DFT results

Compound  Space group  Case  experimental value  Theory  Result
scheelite-type ReAgO₄(114)  -  -  -  r2SCAN+rVV10  surface energy 0.47 J/m²
hcp Pd(10-11)  P6₃/mmc, #194  -  Pd (Fm-3m): work function = 5.22 eV (polycrystal, photoelectric effect)  r²SCAN  vacuum work function 5.10 eV
Na₃GeTaSi₃O₁₂  Ia-3, #206  -  -  DD-RSH-CAM with spin-orbit coupling  computed difference between the lowest direct and fundamental band gaps (E_dir − E_g) in DD-RSH-CAM 0.00 eV
As₂Se₃  R-3m, #166  -  As2Se3 (amorphous): shear modulus = 7 GPa (solid-like (unrelaxed) modulus of the glass), Young's modulus = 18.5 GPa  r2SCAN+D4  modulus of elasticity in shear 24 GPa; E 60 GPa
G-phase Al₁₂Mn  -  -  -  r2SCAN, with independent particles  film extinction coefficient at 193 nm 2.42; Re(ñ) of the film at 193 nm 0.39; absorber thickness for OD = 3 at λ = 193 nm 49 nm
Cd₂TeSe  P-4m2, #115  -  -  G0W0 from r2SCAN, with spin-orbit coupling where it matters, averaged at 300 K, over all directions  avg. m_h* at the G0W0 level 0.507 m_0
CrNbGe  P-62m, #189  wavelength: 633, thickness: 10  -  PBEsol  lowest of the three principal plasma energies 1.57 eV; E_p,mid/E_p,max of the three principal plasma energies 0.68; reflectance (633 nm) 58 %; quasi-static Q_LSPR (−ε_1/ε_2) at 633 nm 0.00; lightness L* 83; CIELAB a* -5
Na3Lu(PO4)2  C2/m  -  -  r2SCAN0  net spin moment 0.00 μB/atom
In₂TiHf₃C₂  P3m1, #156  -  -  phonons alone in PBEsol, at 300 K  300 K mean free path of conduction electrons 17.0 nm
Sn₂CdBeP₄  I-4, #82  -  -  phonons at Γ and the response to a field (r2SCAN+rVV10)  total (electronic + ionic) dielectric constant passed to AMSET 12.6; effective polar phonon energy 39 meV
Ta₆C₃N(10-17)  R3, #146  -  -  r²SCAN  surface energy 3.10 J/m²
alpha-rhombohedral B  -  -  -  r²SCAN  max. principal κ_L (300 K, BTE, r2SCAN) 172.01 W/(m K)